Computed values

| Crystal | Symmetry | System | Theory | Result |
|---|---|---|---|---|
| PdNi2Si3 | P4mm, No. 99 | uniaxial strain ∥ [100]: -1% | DFT-LDA | density of states within about 0.4 eV of the Fermi energy 0.277 states/eV per atom; E(ε) − E(0) -0.006 meV/atom; stress along the uniaxial loading direction (positive for tension) -0.207 GPa |
| RbKBrI | P4/mmm | +3.6% biaxial strain in the (001) plane, other dimensions held | r²SCAN | electron effective mass m* 0.39 mₑ |
| Ca4Bi2O | I4/mmm | +3% uniaxial strain along [001] | GGA-PBEsol | lowest zone-center optical phonon frequency (negative if imaginary) -72.42 cm^-1 |
| ordered Ta1.5Nb0.5S5 | P4mm, No. 99 | - | GGA-PBE | atomic volume 34.5 Å^3/atom |
| Ag2PdO2 | Immm, No. 71 | - | PW91 | calculated E_g 0.00 eV |
| HfFeP | Pnma, No. 62 | - | GGA-PBE | calculated E_g sampled on the k-grid (possibly larger than the full-zone gap, set to 0 when less than 0.1 eV) 0.00 eV |
| CoAl3 | P4/mmm, No. 123 | under biaxial strain of +2.4% in the (001) plane, other dimensions fixed | DFT-LDA | density of states within about 0.2 eV of the Fermi energy 0.508 states/eV per atom; average electron speed at the Fermi level 5.381 10⁵ m/s; E(ε) − E(0) 14.48 meV/atom; avg. in-plane stress (+ = tension) 6.500 GPa |
| ScTaB4 | Pmmm, No. 47 | (001)-plane biaxial strain: -0.5% | GGA-PBE | maximum first-shell bond length around boron 1.813 angstrom; ε_zz (z normal to the (001) plane) 0.153 % |
| WMoO6 | Fm-3m | -1.2% biaxial strain in the (001) plane | r²SCAN | volumetric mass density 5.803 g/cm³; average nearest-neighbor distance 1.870 angstrom; shortest bond length from Mo to its first coordination sphere 1.861 angstrom; maximum first-shell bond length around molybdenum 1.927 angstrom; ε_zz (z normal to the (001) plane) 0.322 % |
| θ-Al2Cu | I4/mcm, No. 140 | 9 GPa | GGA-PBEsol | volumetric change -6.852 % |
| ordered Mg0.75Zn0.25O | P4/mmm, No. 123 | 10 GPa | PBE0+D3(BJ)-ATM | calculated E_g 5.61 eV |
| Nb2C | P-3m1, No. 164 | - | r²SCAN | density of states within about 0.2 eV of the Fermi energy 0.336 states/eV per atom |
| TiTa2NbO8 | Immm | +1% uniaxial strain along [100] | r²SCAN | calculated E_g 0.00 eV |
| ordered Ge0.25Si0.75 | R3m, No. 160 | (0001)-plane biaxial strain: +1.2% | GW (G₀W₀@PBE) | calculated E_g 0.95 eV |
| Sr2FeNbO6 | P4/mmm, No. 123 | constrained to the Sr2AlNbO6 lattice | r²SCAN | density of states within about 0.2 eV of the Fermi energy 0.147 states/eV per atom; degree of spin polarisation around E_F -26.74 %; highest spin magnetic moment among all atomic sites 3.712 μB |
| ordered CdSe0.25Te0.75 | Cm, No. 8 | (100)-plane biaxial strain: +2.4% | Stillinger-Weber (force field) | atomic volume 33.3 Å^3/atom |